Simulation summary

We ran r2SCAN+SOC on the SrAu2Sn2 (010) surface (P2_1/m) (6.9 Å thick layer) (remark: doubtful: it includes the strain energy of another functional's geometry) and found that its surface formation energy is 0.74 J m⁻².

We ran DFT-r2SCAN on the Ti2TaW2Mo4 (100) surface (C2/m) (6.4 Å thick layer) and found that its surface formation energy is 3.22 J m⁻².

When the BaAgP (11-20) surface (P6_3/mmc) (11.1 Å thick layer) is calculated with SevenNet-l3i5 (machine-learned potential), the surface formation energy is 0.60 J m⁻².

We ran r2SCAN+rVV10 on the (11-20) surface of MgNi2In4 (R-3m) (10.7 Å film) and found that its surface formation energy is 1.11 J m⁻².

When the Ag2HgSiSe3Te (010) surface (Cm) (12.5 Å thick layer) is calculated with PET-OMAD-S (machine-learned potential), the surface formation energy is 0.29 J m⁻².

We ran SOGGA on the Ti3Co2Cu (110) surface (P4/mmm) (6.3 Å thick layer) (remark: doubtful: it includes the strain energy of another functional's geometry) and found that its surface formation energy is 2.09 J m⁻².

We ran DFT-PBEsol on the Mg3Zn3S5Se (010) surface (Cm) (5.9 Å thick layer) and found that its surface formation energy is 0.60 J m⁻².

We ran DFT-r2SCAN on the (100) surface of Ag2CdSiS4 (I-42m) (8.3 Å film) and found that its surface formation energy is 0.81 J m⁻².

When the Hf4GaSnN2 (11-20) surface (P-6m2) (6.4 Å thick layer) is calculated with HSE12s (remark: doubtful: it includes the strain energy of another functional's geometry), the surface formation energy is 1.76 J m⁻².

When the Ba2PtAuAl4 (010) surface (Amm2) (4.3 Å thick layer) is calculated with DFT-PBEsol, the surface formation energy is 1.12 J m⁻².

When the W2Rh3Zn (110) surface (P4/mmm) (7.8 Å thick layer) is calculated with DFT-r2SCAN, the surface formation energy is 2.83 J m⁻².

When the Fe3CoNi3 (11-20) surface (R3m) (4.9 Å thick layer) is calculated with DFT-r2SCAN, the surface formation energy is 2.34 J m⁻².

We ran vdW-DF3-opt2 on the LaCuO3 (110) surface (Pbcm) (7.6 Å thick layer) (remark: doubtful: it includes the strain energy of another functional's geometry) and found that its surface formation energy is 1.22 J m⁻².

We ran SevenNet-0 (machine-learned potential) on the LaYAgAl (110) surface (P4mm) (5.0 Å thick layer) and found that its surface formation energy is 0.61 J m⁻².

We ran DFT-r2SCAN on the CsPdCl3 (010) surface (Ibam) (13.6 Å thick layer) and found that its surface formation energy is 0.18 J m⁻².

When the CoIn8 (10-10) surface (P-62m) (20.2 Å thick layer) is calculated with PET-OMat-S (machine-learned potential), the surface formation energy is 0.33 J m⁻².